First-principles data

## triclinic C14H17IO3 (P-1)
r2SCAN+rVV10 results
hole effective mass at 25° from the a axis: 7.6 m_0
hole mass m_h at 9 degrees from [01−1]: 19 m_0

## rhombohedral Tl2Nb6VCl18 (R-3)
r2SCAN+U results
basal-plane hole effective mass: 1.4 m_0
hole effective mass along c: 0.82 m_0

## orthorhombic Ni4PtZn (Cmmm)
DFT (r2SCAN) results
Ni-projected spin moment magnitude from a calculation with spin-orbit coupling: 0.71 μB
net μ_spin (SOC): 2.63 μB per formula unit

## α-KAl(NH2)4
DFT (r2SCAN) results
volume per atom: 10 Å3/atom